DFT results

SrZn₂O₃ (Cmc2₁, No. 36) by HSE => formation energy per atom -1.9 eV/atom
SrAcPt₂Sb₂ (P3̄m1, No. 164) by r²SCAN => volumetric mass density 9.59 g/cm^3, E_compound − E_competing phases -17 meV per atom, atomisation energy per atom 4.85 eV/atom, N(E_F) 0.22 per eV per atom
Li₂MgGa₃ (I4₁/amd, No. 141) by r²SCAN => magnetic moment per atom 0.0 μ_B/atom
Sr₃CaBr₈ (Pm3̄m, No. 221) by r2SCAN+rVV10 => lowest optic-mode frequency ω_opt,min -29 cm^-1, highest phonon frequency 188 cm^-1